{"formula": "Ag₂HgSnSTe₃", "sg": "Cm, no. 8", "case": "substitutional lead impurity at the tin site, 1 out of 4", "xc": "r2SCAN+rVV10", "substitution energy E_sub [eV]": 0.56}
{"formula": "MgScIrPt", "sg": "P4mm", "case": "Cd substituting for Mg, 1 in 8", "xc": "rev-vdW-DF2", "average DOS within approximately ±0.4 eV of the Fermi level [states/eV per atom]": 0.275}
{"formula": "Sc₃S₂", "sg": "R3̄c, no. 167", "case": "(0001) facet, t_film = 5.8 Å", "xc": "DFT (PBEsol)", "calculated bandgap [eV]": 0.00}
{"formula": "Sc₂SnN", "sg": "R3̄m, no. 166", "case": "(112̄0) facet, t_film = 6.5 Å", "xc": "HSE06 hybrid DFT", "calculated bandgap [eV]": 0.00}
{"formula": "Pd₃Ni₃AgAu₂In₆", "sg": "R3, no. 146", "xc": "HSE06 hybrid DFT", "calculated bandgap [eV]": 0.00}
{"formula": "Ba2Pt3", "sg": "Cmce", "case": "(110) surface, 4.9 Å film", "xc": "HSE06 hybrid DFT", "remark": "doubtful: it includes the strain energy of another functional's geometry", "specific surface energy [J m⁻²]": 0.85}
{"formula": "MnFeIr2Co2Ga2", "sg": "P-4m2", "case": "V substituting for Mn, 1 in 4", "xc": "DFT (PBEsol)", "substitution energy E_sub [eV]": -0.47}
{"formula": "Ag₂ZnAlTe₄", "sg": "I4̄, no. 82", "case": "substitutional indium impurity at the aluminum site, 1 out of 4", "xc": "r2SCAN meta-GGA", "substitution energy E_sub [eV]": 0.26}
{"formula": "majindeite (Mg₂Mo₃O₈)", "case": "substitutional bismuth impurity at the molybdenum site, 1 out of 6", "xc": "HSE06 hybrid DFT", "calculated max. energy gap near E_F [eV]": 0.794, "calculated occupied-unoccupied gap [eV]": 0.000}
{"formula": "YSiGeTaO₈", "sg": "I4̄m2, no. 119", "xc": "DFT (PBEsol)", "shear sound speed (polycrystalline) [km s⁻¹]": 3.803, "Debye temperature Θ_D from the average sound velocity [K]": 562.2}
{"formula": "Sc₆MnAs₂", "case": "(101̄0)-cut slab, roughly 12 angstroms thick, using the ordered phase's crystallographic axes, outermost scandium atoms replaced by lanthanum", "xc": "DFT (PBEsol)", "magnetic moment [μB/atom]": 0.05}
{"formula": "SrMg₂In₉", "sg": "P4/mmm, no. 123", "xc": "HSE12s", "average DOS within approximately ±0.4 eV of the Fermi level [states/eV per atom]": 0.402}
{"formula": "UPTe", "sg": "I4/mmm", "case": "neutral P-on-Te antisite, 30-atom cell", "xc": "OFR2", "average DOS within approximately ±0.4 eV of the Fermi level [states/eV per atom]": 1.289, "spin polarisation of the electronic states near the Fermi level [%]": 63.76, "M_tot per cell [μ_B]": 16.6, "maximum atom-resolved spin moment [μ_B]": 1.704}
{"formula": "Ac₂MnNiO₆", "sg": "C2/m, no. 12", "case": "neutral antisite nickel on the manganese sublattice, 40-atom simulation cell", "xc": "BEEF-vdW", "remark": "doubtful: the moment doesn't fit the electron count, so bands are partly filled on this k-mesh", "calculated occupied-unoccupied gap [eV]": 0.000}
{"formula": "Co₃Ga₃Ge", "sg": "R3̄m, no. 166", "case": "neutral vacancy on the germanium sublattice, 28-atom simulation cell", "xc": "r2SCAN meta-GGA", "average DOS within approximately ±0.4 eV of the Fermi level [states/eV per atom]": 0.423, "spin polarisation of the electronic states near the Fermi level [%]": 14.66, "M_tot per cell [μ_B]": 5.241, "maximum atom-resolved spin moment [μ_B]": 0.507}
{"formula": "Ba₂MgAu", "sg": "R3m, no. 160", "case": "substitutional zinc impurity at the magnesium site, 1 out of 7", "xc": "GAM", "substitution energy E_sub [eV]": -0.36}
{"formula": "Ba₃CaGa₃", "sg": "P6₃/mmc, no. 194", "case": "neutral gallium self-interstitial, 42-atom host supercell, chemical potentials taken from the elemental phases", "xc": "MACE-MPA-0 (machine-learned potential)", "defect formation enthalpy ΔH_f [eV]": 0.58}
{"formula": "Ta6Ru5Rh", "sg": "C2/m", "case": "(100) surface, 12.5 Å film", "xc": "PET-OMat-S (machine-learned potential)", "specific surface energy [J m⁻²]": 2.77}
{"formula": "AgCd₂TlS₄", "sg": "I4̄2m, no. 121", "xc": "MACE-MPA-0 (machine-learned potential)", "enthalpy of formation [eV/atom]": -0.39}
{"formula": "LaNiCu₂", "sg": "P1̄, no. 2", "case": "(001) facet, t_film = 6.0 Å", "xc": "r2SCAN meta-GGA", "vacuum work function [eV]": 4.12}
{"formula": "NbMoAs2", "sg": "Pc", "xc": "r2SCAN meta-GGA", "cell parameter a [angstrom]": 4.826, "b [angstrom]": 4.826, "lattice constant c [angstrom]": 6.271, "mass per unit volume [g/cm3]": 8.349, "mean NN distance [angstrom]": 2.580, "angle β between the conventional lattice vectors a and c [deg]": 112.7}
{"formula": "Ca3MgS3O", "sg": "Amm2", "xc": "r2SCAN meta-GGA", "incompressibility [GPa]": 61}
{"formula": "TaPt₂", "sg": "Cmcm, no. 63", "xc": "MS-PBEl", "remark": "doubtful: it includes the strain energy of another functional's geometry", "enthalpy of formation [eV/atom]": -0.79}
{"formula": "ordered Zr₀.₂₅Ti₀.₇₅Fe", "sg": "P4/mmm, no. 123", "case": "neutral antisite zirconium on the titanium sublattice (site 2 of 3), 32-atom simulation cell", "xc": "r2SCAN+rVV10", "remark": "doubtful", "average DOS within approximately ±0.4 eV of the Fermi level [states/eV per atom]": 0.406}